DFT results

Formula  System  Functional  Remark  ⁹¹Zr anisotropic hyperfine coupling constant b (A∥ = a + 2b) [MHz]
baddeleyite (zirconium(IV) oxide)  Si–Sr complex (SiZr–SrZr), charge -1, spin 1/2, about C1 symmetry, nucleus: Zr with 7 O at 2.07 to 2.28 Å, 2.17 Å from the atom with the most spin  DD-PBE0 on HSE06 geometries  this charge is never the stable one; the isotropic part lacks core polarization  -1.56